Simulation summary

We ran r²SCAN on a neutral Zn-on-Y antisite in Y2Pt3ZnGa4 (space group P-4m2) (30-atom cell) and found that its average outward breathing displacement of the defect's nearest neighbours is 0.009 Å and its maximum atomic displacement in the host lattice is 0.186 Å. When neutral antisite carbon on the nitrogen sublattice (site 3 of 3) in C$_3$N$_3$Ti$_4$V$_2$ (space group P3m1, no. 156) (calculated in a cell of 48 atoms) is calculated with r²SCAN, the average outward breathing displacement of the defect's nearest neighbours is -0.028 Å and the maximum atomic displacement in the host lattice is 0.051 Å.